DFT results

Q: What does ωB97M-V/SMD//B3LYP-D4 give for the aqueous cleavage of the Si-H bond of Si(OSiH3)(SiH3)(OH)-H (a cluster model of silicon with oxygen) by water (3 further explicit waters, in pure water, associative path) (remark: this method missed its lab check)?
A: The Gibbs free energy of the reactant complex relative to the separated reactants at 25 °C is 15.5 kJ/mol, the Gibbs free energy of the first transition state (Si-O bond formation and 2 H transfers) relative to the separated reactants at 25 °C is 84.5 kJ/mol, the ΔG(INT) vs. separated reactants (adduct, 25 °C) is 81.4 kJ/mol, the Gibbs energy change from the separated reactants to transition state 2 (Si–H bond scission accompanied by hydrogen transfer) at 25 °C is 93.6 kJ/mol and the Gibbs energy ΔG of the post-reactive complex relative to the reactants at infinite separation (25 °C) is -74.3 kJ/mol.

Q: What does ωB97M-V/SMD//B3LYP-D4 give for the aqueous cleavage of the Si-O bond of Si(OSi(OH)3)2(OH)-OSi(OH)3 (a cluster model of SiO2) by HF with H3O⁺ (3 further explicit waters, etchant at 1 mol/L, its parts already together, associative path) (remark: this method missed its lab check)?
A: The Gibbs free energy of the reactant complex relative to the separated reactants at 25 °C is 25.4 kJ/mol, the activation free energy ΔG‡ from the isolated reactants to TS1 at 25 °C (H transfer with formation of the Si-F bond) is 63.9 kJ/mol, the ΔG(INT) vs. separated reactants (adduct, 25 °C) is 50.8 kJ/mol, the Gibbs free energy ΔG at 25 °C of the second transition state, in which the Si–O bond breaks and H is transferred, referenced to infinitely separated reactants is 56.8 kJ/mol and the Gibbs energy ΔG of the post-reactive complex relative to the reactants at infinite separation (25 °C) is 18.2 kJ/mol.

Task: estimate the DLPNO-CCSD(T)/CBS//B3LYP-D4 plus ωB97M-V/SMD solvation result for the aqueous cleavage of the Si-O bond of SiH3-OSiH3 (a cluster model of hydrogen silsesquioxane) by F⁻ (3 further explicit waters, etchant at 1 mol/L, associative path) (remark: this method missed its lab check).
Answer: Gibbs free energy of the reactant complex relative to the separated reactants at 25 °C 41.4 kJ/mol, ΔG(INT) vs. separated reactants (adduct, 25 °C) 26.7 kJ/mol and Gibbs energy ΔG of the post-reactive complex relative to the reactants at infinite separation (25 °C) 45.8 kJ/mol

Task: estimate the r2SCAN-D4/SMD//B3LYP-D4 result for the aqueous cleavage of the Ti-N bond of Ti(OOH)(OH)2-NHTi(OH)3 (a cluster model of titanium nitride in peroxide) by HF2⁻ (3 extra explicit H2O, [etchant] = 1 M, incoming ligand coordinates to the metal first) (remark: this method missed its lab check; includes the metal's uptake of water; the metal may hold too few waters; forms with a further bridge, which can be much lower, were left out).
Answer: Gibbs free energy of the reactant complex relative to the separated reactants at 25 °C -5.7 kJ/mol, activation free energy ΔG‡ from the isolated reactants to TS1 at 25 °C (H transfer with formation of the Ti-F bond) 17.5 kJ/mol, Gibbs free energy of the first intermediate (bond intact, new non-water ligand on the metal) relative to the separated reactants at 25 °C -28.3 kJ/mol, Gibbs free energy of TS2 (Ti–F bond formation) relative to the separated reactants at 25 °C -9.3 kJ/mol, ΔG(IM2) relative to isolated reactants (bond unbroken, new metal-bound group other than H₂O, T = 25 °C) -60.9 kJ/mol and G_rel of the 3rd TS (Ti-N bond-breaking step, T = 25 °C, zero at isolated reactants) -37.9 kJ/mol

Task: estimate the r2SCAN-D4/SMD//B3LYP-D4 result for HF₂⁻-induced splitting of SiF₃-GeH₃ (SiGe model cluster) at its Si–Ge bond under aqueous conditions (1 M etchant, 3 more waters treated explicitly, associative channel) (remark: this method missed its lab check).
Answer: Gibbs free energy of the reactant complex relative to the separated reactants at 25 °C 19.2 kJ/mol, G(TS1) − G(separated reactants) for Si–F formation at 25 °C 21.7 kJ/mol, Gibbs energy change from the separated reactants to the first intermediate (adduct) at 25 °C -17.4 kJ/mol, ΔG‡ of TS2 (Si–F bond making with H transfer, 25 °C) measured from the separated reactants -3.5 kJ/mol, ΔG of the second intermediate vs. separated reactants (adduct, 25 °C) -20.8 kJ/mol and G_rel of the 3rd TS (Si-Ge bond-breaking step, T = 25 °C, zero at isolated reactants) 15.0 kJ/mol

Task: estimate the PBE0-D3(BJ)/SMD//B3LYP-D4 result for the aqueous oxidation of the Ga-Sb bond of Ga(OH)2(H2O)-SbH2 (a cluster model of GaSb) by Br2 (3 further explicit waters, etchant at 1 mol/L) (remark: this method missed its lab check; includes the metal's uptake of water; the metal may hold too few waters).
Answer: Gibbs free energy of the reactant complex relative to the separated reactants at 25 °C -6.4 kJ/mol and Gibbs energy ΔG of the post-reactive complex relative to the reactants at infinite separation (25 °C) -265.2 kJ/mol

Q: What does ωB97M-V/SMD//B3LYP-D4 give for the aqueous cleavage of the Ge-Si bond of GeHF2-SiH3 (a cluster model of SiGe) by OH⁻ (3 further explicit waters, etchant at 1 mol/L, associative path) (remark: this method missed its lab check)?
A: The Gibbs free energy of the reactant complex relative to the separated reactants at 25 °C is 31.5 kJ/mol, the Gibbs energy change from the separated reactants to the first intermediate (adduct) at 25 °C is -49.7 kJ/mol, the ΔG(IM2) relative to isolated reactants (bond cleaved, new group on central atom, T = 25 °C) is 78.5 kJ/mol and the Gibbs energy ΔG of the post-reactive complex relative to the reactants at infinite separation (25 °C) is -83.3 kJ/mol.

Q: What does PBE0-D3(BJ)/SMD//B3LYP-D4 give for OH⁻ attack on the germanium model cluster GeH₂(GeH₃)-H in water with cleavage of the Ge–H bond (adduct-free direct pathway, 1 M etchant, 3 added explicit waters) (remark: this method missed its lab check)?
A: The Gibbs free energy of the reactant complex relative to the separated reactants at 25 °C is 28.7 kJ/mol, the ΔG of the intermediate vs. separated reactants (bond broken, new group bound to the center, 25 °C) is 111.2 kJ/mol, the Gibbs free energy of the second transition state (H transfer) relative to the separated reactants at 25 °C is 116.3 kJ/mol and the Gibbs energy ΔG of the post-reactive complex relative to the reactants at infinite separation (25 °C) is 21.9 kJ/mol.

Task: estimate the ωB97M-V/C-PCM//B3LYP-D4 result for the aqueous cleavage of the Si-Si bond of Si(OH)-Si at a corner of a ten-atom cage cut from silicon and capped with H, as on a (111) face (a cluster model of silicon) by F⁻ (1 M etchant, 3 more waters treated explicitly, associative channel) (remark: this method missed its lab check).
Answer: Gibbs free energy of the reactant complex relative to the separated reactants at 25 °C 18.8 kJ/mol, G(TS1) − G(separated reactants) for Si–F formation at 25 °C 39.1 kJ/mol, Gibbs energy change from the separated reactants to the first intermediate (adduct) at 25 °C 26.5 kJ/mol, ΔG(IM2) relative to isolated reactants (bond cleaved, new group on central atom, T = 25 °C) 40.5 kJ/mol, Gibbs free energy of TS3 (H transfer) relative to the separated reactants at 25 °C 57.5 kJ/mol and Gibbs energy ΔG of the post-reactive complex relative to the reactants at infinite separation (25 °C) -45.8 kJ/mol

Q: What does ωB97M-V/SMD//B3LYP-D4 give for the aqueous cleavage of the Si-Si bond of SiH(NH2)2-SiH3 (a cluster model of silicon-rich nitride) by OH⁻ (1 M etchant, 3 more waters treated explicitly, associative channel) (remark: this method missed its lab check)?
A: The Gibbs free energy of the reactant complex relative to the separated reactants at 25 °C is 34.5 kJ/mol, the G(TS1) − G(separated reactants) for Si–O formation at 25 °C is 43.9 kJ/mol, the Gibbs energy change from the separated reactants to the first intermediate (adduct) at 25 °C is 19.7 kJ/mol, the ΔG‡ of TS2 (Si–Si scission, 25 °C) measured from the separated reactants is 22.2 kJ/mol, the ΔG(IM2) relative to isolated reactants (bond cleaved, new group on central atom, T = 25 °C) is -14.3 kJ/mol and the Gibbs free energy of TS3 (H transfer) relative to the separated reactants at 25 °C is -2.5 kJ/mol.

Q: What does DLPNO-CCSD(T)/CBS//B3LYP-D4 plus ωB97M-V/SMD solvation give for HF-mediated Si–O bond scission in the SiO₂ model cluster Si(OH)₃-OSi(OH)₃ in water (1 M etchant, 3 more waters treated explicitly, associative channel) (remark: this method missed its lab check)?
A: The Gibbs free energy of the reactant complex relative to the separated reactants at 25 °C is 24.3 kJ/mol, the G(TS1) − G(separated reactants) for Si–F formation at 25 °C is 71.1 kJ/mol, the Gibbs energy change from the separated reactants to the first intermediate (adduct) at 25 °C is 39.6 kJ/mol, the Gibbs free energy of the second transition state (H transfer) relative to the separated reactants at 25 °C is 42.5 kJ/mol, the ΔG of the second intermediate vs. separated reactants (adduct, 25 °C) is 36.9 kJ/mol and the G_rel of the 3rd TS (Si-O bond-breaking step, T = 25 °C, zero at isolated reactants) is 41.2 kJ/mol.

Task: estimate the r2SCAN-D4/SMD//B3LYP-D4 result for the silicon nitride wet-etch step in which aqueous F⁻ with NH₄⁺ breaks the Si-N bond of the model cluster Si(OH)₃-N(SiH₃)₂ (with 3 extra water molecules treated explicitly, 1 mol L⁻¹ preassembled etchant, via an associative pathway) (remark: this method missed its lab check).
Answer: Gibbs free energy of the reactant complex relative to the separated reactants at 25 °C 8.7 kJ/mol, G(TS1) − G(separated reactants) for Si–F formation at 25 °C 36.2 kJ/mol, Gibbs energy change from the separated reactants to the first intermediate (adduct) at 25 °C 20.1 kJ/mol, Gibbs free energy of the second transition state (H transfer) relative to the separated reactants at 25 °C 48.8 kJ/mol, ΔG of the second intermediate vs. separated reactants (adduct, 25 °C) 38.7 kJ/mol and ΔG(TS3, Si–N cleavage + H transfer) vs. separated reactants at 25 °C 41.6 kJ/mol

Task: estimate the LC-ωPBE-D3(BJ)/SMD//B3LYP-D4 result for HBr-mediated In–N bond scission in the InN model cluster InCl₂(H₂O)-NH₂ in water (3 additional explicit water molecules, 1 M preassociated etchant, incoming ligand binds to the metal first) (remark: this method missed its lab check; includes the metal's uptake of water; the metal may hold too few waters).
Answer: Gibbs free energy of the reactant complex relative to the separated reactants at 25 °C -51.2 kJ/mol, Gibbs energy with respect to the infinitely separated reactants of the intermediate with the bond intact and a new group other than water coordinated to the metal at 25 °C -58.0 kJ/mol, Gibbs energy at 25 °C of the second transition state, where the indium–nitrogen bond breaks, referenced to infinitely separated reactants -5.7 kJ/mol and Gibbs energy ΔG of the post-reactive complex relative to the reactants at infinite separation (25 °C) -40.7 kJ/mol

Task: estimate the ωB97M-V/C-PCM//B3LYP-D4 result for Ta-N scission by HCl at an oxidized Ta nitride surface (aqueous, cluster model TaO(OH)₂-NHTaO(OH)₂) (3 further explicit waters, etchant at 1 mol/L, its parts already together) (remark: this method missed its lab check; includes the metal's uptake of water; the metal may hold too few waters; forms with a further bridge, which can be much lower, were left out).
Answer: Gibbs free energy of the reactant complex relative to the separated reactants at 25 °C -149.5 kJ/mol and Gibbs energy ΔG of the post-reactive complex relative to the reactants at infinite separation (25 °C) -227.5 kJ/mol

Task: estimate the ωB97M-V/C-PCM//B3LYP-D4 result for the aqueous cleavage of the Si-O bond of Si(OH)3-OCH3 (a cluster model of deposited SiO2) by HF2⁻ (3 further explicit waters, etchant at 1 mol/L, associative path) (remark: this method missed its lab check).
Answer: Gibbs free energy of the reactant complex relative to the separated reactants at 25 °C 5.7 kJ/mol, activation free energy ΔG‡ from the isolated reactants to TS1 at 25 °C (H transfer with formation of the Si-F bond) 41.8 kJ/mol, Gibbs energy change from the separated reactants to the first intermediate (adduct) at 25 °C 25.4 kJ/mol, Gibbs free energy of the second transition state (H transfer) relative to the separated reactants at 25 °C 57.0 kJ/mol, ΔG of the second intermediate vs. separated reactants (adduct, 25 °C) 22.0 kJ/mol and G_rel of the 3rd TS (Si-O bond-breaking step, T = 25 °C, zero at isolated reactants) 23.1 kJ/mol

Task: estimate the ωB97M-V/C-PCM//B3LYP-D4 result for the reaction SiF₃-OSi(OH)₃ + HF + CH3COOH (aq, Si-O cleavage, SiO₂ cluster model) (with 3 extra water molecules treated explicitly, 1 mol L⁻¹ preassembled etchant, via an associative pathway) (remark: this method missed its lab check).
Answer: Gibbs free energy of the reactant complex relative to the separated reactants at 25 °C 20.3 kJ/mol, activation free energy ΔG‡ from the isolated reactants to TS1 at 25 °C (H transfer with formation of the Si-F bond) 33.6 kJ/mol, Gibbs energy change from the separated reactants to the first intermediate (adduct) at 25 °C 12.4 kJ/mol, Gibbs free energy of TS2 (Si–O bond formation) relative to the separated reactants at 25 °C 28.7 kJ/mol, ΔG of the second intermediate vs. separated reactants (adduct, 25 °C) 17.4 kJ/mol and Gibbs free energy of TS3 (H transfer) relative to the separated reactants at 25 °C 19.0 kJ/mol

Q: What does ωB97M-V/C-PCM//B3LYP-D4 give for the aqueous cleavage of the B-O bond of [B(OH)F2-OSiH3]⁻ (a cluster model of borosilicate glass) by H3PO4 (3 further explicit waters, etchant at 1 mol/L, dissociative path) (remark: this method missed its lab check)?
A: The Gibbs free energy of the reactant complex relative to the separated reactants at 25 °C is 1.6 kJ/mol, the Gibbs energy of the first transition state relative to the separated reactants (B-O breaks and H transfer, 25 °C) is 49.7 kJ/mol, the Gibbs free energy of the intermediate (bond cleaved, nothing in its place) relative to the separated reactants at 25 °C is 44.9 kJ/mol and the Gibbs energy ΔG of the post-reactive complex relative to the reactants at infinite separation (25 °C) is -0.7 kJ/mol.

Task: estimate the ωB97M-V/C-PCM//B3LYP-D4 result for OH⁻ attack on the germanium model cluster GeH(GeH₃)F-H in water with cleavage of the Ge–H bond (1 M etchant, 3 more waters treated explicitly, associative channel) (remark: this method missed its lab check).
Answer: Gibbs free energy of the reactant complex relative to the separated reactants at 25 °C 42.4 kJ/mol, Gibbs energy change from the separated reactants to the first intermediate (adduct) at 25 °C -12.2 kJ/mol, ΔG(IM2) relative to isolated reactants (bond cleaved, new group on central atom, T = 25 °C) 86.6 kJ/mol and Gibbs energy ΔG of the post-reactive complex relative to the reactants at infinite separation (25 °C) -38.5 kJ/mol

Task: estimate the PBE0-D3(BJ)/SMD//B3LYP-D4 result for HF₂⁻-induced splitting of SiH₂F-GeH₃ (SiGe model cluster) at its Si–Ge bond under aqueous conditions (1 M etchant, 3 more waters treated explicitly, associative channel) (remark: this method missed its lab check).
Answer: Gibbs free energy of the reactant complex relative to the separated reactants at 25 °C 26.6 kJ/mol, Gibbs energy change from the separated reactants to the first intermediate (adduct) at 25 °C 14.2 kJ/mol, Gibbs energy at 25 °C of the second transition state, where the silicon–germanium bond breaks, referenced to infinitely separated reactants 51.6 kJ/mol, ΔG(IM2) relative to isolated reactants (bond cleaved, new group on central atom, T = 25 °C) 47.3 kJ/mol, Gibbs free energy of TS3 (Si–F bond formation with H transfer) relative to the separated reactants at 25 °C 49.0 kJ/mol and ΔG(INT3) vs. separated reactants (bond broken, new group on the center, 25 °C) 29.6 kJ/mol

Q: What does LC-ωPBE-D3(BJ)/SMD//B3LYP-D4 give for the cleavage of the Ge–Ge bond in GeH₂(GeH₃)-GeH₃ (Ge cluster model) by HCl in aqueous solution (adduct-free direct pathway, 1 M etchant as a preformed complex, 3 added explicit waters) (remark: this method missed its lab check)?
A: The Gibbs free energy of the reactant complex relative to the separated reactants at 25 °C is 23.8 kJ/mol, the ΔG‡ relative to separated reactants (Ge-Cl forming, Ge-Ge breaking, 2 H transfers, 25 °C) is 150.2 kJ/mol and the Gibbs energy ΔG of the post-reactive complex relative to the reactants at infinite separation (25 °C) is 16.1 kJ/mol.

Q: What does PBE0-D3(BJ)/SMD//B3LYP-D4 give for the aqueous cleavage of the Ge-S bond of Ge(OH)3-SGeH3 (a cluster model of sulfur-passivated germanium) by acid hydrolysis with H3O⁺ (1 M etchant, 3 more waters treated explicitly, associative channel) (remark: this method missed its lab check; probably too high, as the hydronium must stay beside the bond)?
A: The Gibbs free energy of the reactant complex relative to the separated reactants at 25 °C is 17.9 kJ/mol, the Gibbs free energy of the first transition state (Ge-O bond formation and 2 H transfers) relative to the separated reactants at 25 °C is 100.0 kJ/mol, the ΔG(INT) vs. separated reactants (adduct, 25 °C) is 89.7 kJ/mol, the Gibbs free energy ΔG at 25 °C of the second transition state, in which the Ge–S bond breaks and H is transferred, referenced to infinitely separated reactants is 89.2 kJ/mol and the Gibbs energy ΔG of the post-reactive complex relative to the reactants at infinite separation (25 °C) is 53.8 kJ/mol.

Q: What does ωB97M-V/SMD//B3LYP-D4 give for the aqueous cleavage of the Si-H bond of SiH(SiH3)2-H (a cluster model of silicon) by HF2⁻ with NH4⁺ (with 3 extra water molecules treated explicitly, 1 mol L⁻¹ preassembled etchant, via an associative pathway) (remark: this method missed its lab check)?
A: The Gibbs free energy of the reactant complex relative to the separated reactants at 25 °C is 29.6 kJ/mol, the Gibbs free energy of the first transition state (Si-F bond formation and 2 H transfers) relative to the separated reactants at 25 °C is 75.0 kJ/mol, the ΔG(INT) vs. separated reactants (adduct, 25 °C) is 69.4 kJ/mol, the Gibbs energy change from the separated reactants to transition state 2 (Si–H bond scission accompanied by hydrogen transfer) at 25 °C is 83.3 kJ/mol and the Gibbs energy ΔG of the post-reactive complex relative to the reactants at infinite separation (25 °C) is -39.4 kJ/mol.

Q: What does r2SCAN-D4/SMD//B3LYP-D4 give for the aqueous cleavage of the Si-N bond of Si(OSiH3)(NH2)2-NHSiH3 (a cluster model of silicon oxynitride) by water (helped by H3PO4) (3 further explicit waters, etchant at 1 mol/L, associative path) (remark: this method missed its lab check)?
A: The Gibbs free energy of the reactant complex relative to the separated reactants at 25 °C is -3.6 kJ/mol, the Gibbs energy change from the separated reactants to the first intermediate (adduct) at 25 °C is -24.0 kJ/mol, the ΔG(separated reactants → TS2) at 25 °C with 2 H transfers in TS2 is -23.2 kJ/mol, the ΔG of the second intermediate vs. separated reactants (adduct, 25 °C) is -54.7 kJ/mol, the free-energy change at 25 °C on going from the isolated reactants to the third transition state (formation of the Si-O bond) is -6.6 kJ/mol and the Gibbs free energy of the third intermediate (adduct) relative to the separated reactants at 25 °C is -43.4 kJ/mol.

Task: estimate the PBE0-D3(BJ)/SMD//B3LYP-D4 result for HF₂⁻-mediated Si–N bond breaking in the SiF₃-NHSiH₃ cluster model of silicon nitride in water (1 M etchant, 3 more waters treated explicitly, associative channel) (remark: this method missed its lab check).
Answer: Gibbs free energy of the reactant complex relative to the separated reactants at 25 °C 22.6 kJ/mol, Gibbs energy change from the separated reactants to the first intermediate (adduct) at 25 °C -16.5 kJ/mol, ΔG of the second intermediate vs. separated reactants (adduct, 25 °C) -3.3 kJ/mol, free-energy change at 25 °C on going from the isolated reactants to the third transition state (formation of the Si-O bond) 4.2 kJ/mol, Gibbs free energy of the third intermediate (adduct) relative to the separated reactants at 25 °C -43.6 kJ/mol and G_TS4 − ΣG(isolated reactants) at 25 °C (cleavage of the Si–N bond and transfer of H) -20.3 kJ/mol

Task: estimate the LC-ωPBE-D3(BJ)/SMD//B3LYP-D4 result for the reaction of H₃O⁺(aq) with the low-k SiOCH model cluster Si(CH₃)₃-CH₃ that hydrolyzes the Si–C bond (reactants plus 3 explicit H2O, etchant conc. 1 M, dissociative mechanism) (remark: this method missed its lab check; probably too high, as the hydronium must stay beside the bond).
Answer: Gibbs free energy of the reactant complex relative to the separated reactants at 25 °C 31.2 kJ/mol, Gibbs energy of the first transition state relative to the separated reactants (Si-C breaks and H transfer, 25 °C) 156.3 kJ/mol, Gibbs free energy of the intermediate (bond cleaved, nothing in its place) relative to the separated reactants at 25 °C 137.9 kJ/mol, ΔG‡ of TS2 (Si–O bond making with H transfer, 25 °C) measured from the separated reactants 146.5 kJ/mol and Gibbs energy ΔG of the post-reactive complex relative to the reactants at infinite separation (25 °C) -51.6 kJ/mol

Q: What does LC-ωPBE-D3(BJ)/SMD//B3LYP-D4 give for the aqueous cleavage of the Ge-Si bond of GeH-Si at a corner of a ten-atom cage cut from silicon and capped with H, as on a (111) face, with Si elsewhere (a cluster model of SiGe) by F⁻ (adduct-free direct pathway, 1 M etchant, 3 added explicit waters) (remark: this method missed its lab check)?
A: The Gibbs free energy of the reactant complex relative to the separated reactants at 25 °C is 32.2 kJ/mol, the Gibbs energy of the first transition state relative to the separated reactants (Ge-F forms, Ge-O forms and Ge-Si breaks, 25 °C) is 189.9 kJ/mol, the ΔG of the intermediate vs. separated reactants (bond broken, new group bound to the center, 25 °C) is 180.9 kJ/mol, the Gibbs free energy of the second transition state (H transfer) relative to the separated reactants at 25 °C is 188.5 kJ/mol and the Gibbs energy ΔG of the post-reactive complex relative to the reactants at infinite separation (25 °C) is 86.1 kJ/mol.

Q: What does PBE0-D3(BJ)/SMD//B3LYP-D4 give for the acidic hydrolysis of SiCl₂(OH)-Cl with H₃O⁺ in aqueous solution (Si–Cl bond scission) (1 M etchant, 3 more waters treated explicitly, associative channel) (remark: this method missed its lab check; probably too high, as the hydronium must stay beside the bond)?
A: The Gibbs free energy of the reactant complex relative to the separated reactants at 25 °C is 26.8 kJ/mol, the G(TS1) − G(separated reactants) for Si–O formation at 25 °C is 72.2 kJ/mol, the Gibbs energy change from the separated reactants to the first intermediate (adduct) at 25 °C is 69.3 kJ/mol, the ΔG of the second intermediate vs. separated reactants (adduct, 25 °C) is 61.0 kJ/mol, the G_rel of the 3rd TS (Si-Cl bond-breaking step, T = 25 °C, zero at isolated reactants) is 67.0 kJ/mol and the Gibbs energy ΔG of the post-reactive complex relative to the reactants at infinite separation (25 °C) is 23.4 kJ/mol.

Q: What does ωB97M-V/SMD//B3LYP-D4 give for the aqueous cleavage of the Si-O bond of SiF3-OAs(OH)2 (a cluster model of arsenic-doped oxide) by water (helped by H3PO4) (1 M etchant, 3 more waters treated explicitly, associative channel) (remark: this method missed its lab check)?
A: The Gibbs free energy of the reactant complex relative to the separated reactants at 25 °C is 26.2 kJ/mol, the G(TS1) − G(separated reactants) for Si–O formation at 25 °C is 27.6 kJ/mol, the Gibbs energy change from the separated reactants to the first intermediate (adduct) at 25 °C is 17.8 kJ/mol, the Gibbs free energy of the second transition state (H transfer) relative to the separated reactants at 25 °C is 40.0 kJ/mol, the ΔG of the second intermediate vs. separated reactants (adduct, 25 °C) is 13.8 kJ/mol and the Gibbs free energy of TS3 (H transfer) relative to the separated reactants at 25 °C is 34.8 kJ/mol.

Q: What does DLPNO-CCSD(T)/CBS//B3LYP-D4 plus ωB97M-V/SMD solvation give for OH⁻ attack on Si(SiH₃)F₂-H (a cluster representing silicon) with Si–H cleavage in water (1 M etchant, 3 more waters treated explicitly, associative channel) (remark: this method missed its lab check)?
A: The Gibbs free energy of the reactant complex relative to the separated reactants at 25 °C is 37.0 kJ/mol, the ΔG(INT) vs. separated reactants (adduct, 25 °C) is -50.8 kJ/mol, the ΔG(TS2) vs. separated reactants (Si-H breaks, 3 H transfers, 25 °C) is 29.4 kJ/mol and the Gibbs energy ΔG of the post-reactive complex relative to the reactants at infinite separation (25 °C) is -142.1 kJ/mol.

Task: estimate the LC-ωPBE-D3(BJ)/SMD//B3LYP-D4 result for HBr-mediated Ga–N bond scission in the GaN model cluster GaCl₂(H₂O)-NH₂ in water (3 additional explicit water molecules, 1 M preassociated etchant, incoming ligand binds to the metal first) (remark: this method missed its lab check; includes the metal's uptake of water; the metal may hold too few waters).
Answer: Gibbs free energy of the reactant complex relative to the separated reactants at 25 °C -7.0 kJ/mol, G(TS1) − G(separated reactants) for Ga–Br formation at 25 °C 24.9 kJ/mol, Gibbs energy with respect to the infinitely separated reactants of the intermediate with the bond intact and a new group other than water coordinated to the metal at 25 °C -7.4 kJ/mol, Gibbs free energy ΔG at 25 °C of the second transition state, in which the Ga–N bond breaks and H is transferred, referenced to infinitely separated reactants 48.0 kJ/mol and Gibbs energy ΔG of the post-reactive complex relative to the reactants at infinite separation (25 °C) -23.9 kJ/mol

Task: estimate the PBE0-D3(BJ)/SMD//B3LYP-D4 result for the aqueous cleavage of the Si-N bond of SiH2(NH2)-NHSiH3 (a cluster model of hydrogen-rich nitride or polysilazane) by H3PO4 (3 further explicit waters, etchant at 1 mol/L, associative path) (remark: this method missed its lab check).
Answer: Gibbs free energy of the reactant complex relative to the separated reactants at 25 °C -9.9 kJ/mol, G(TS1) − G(separated reactants) for Si–O formation at 25 °C 5.2 kJ/mol, Gibbs energy change from the separated reactants to the first intermediate (adduct) at 25 °C -36.2 kJ/mol, ΔG(separated reactants → TS2) at 25 °C with 2 H transfers in TS2 -10.9 kJ/mol, ΔG of the second intermediate vs. separated reactants (adduct, 25 °C) -43.3 kJ/mol and Gibbs energy ΔG of the post-reactive complex relative to the reactants at infinite separation (25 °C) -65.1 kJ/mol

Q: What does ωB97M-V/SMD//B3LYP-D4 give for Ti(OH)₂F–OTi(OH)₃ + H₃O⁺(aq) (Ti–O acid hydrolysis, TiO₂ cluster model) (hydrolysis reaction, 3 additional explicit waters, etchant concentration 1 mol/L) (remark: this method missed its lab check; includes the metal's uptake of water; the metal may hold too few waters; forms with a further bridge, which can be much lower, were left out)?
A: The Gibbs free energy of the reactant complex relative to the separated reactants at 25 °C is 0.1 kJ/mol, the ΔG(separated reactants → TS) at 25 °C for Ti–O rupture is 32.9 kJ/mol and the Gibbs energy ΔG of the post-reactive complex relative to the reactants at infinite separation (25 °C) is 27.0 kJ/mol.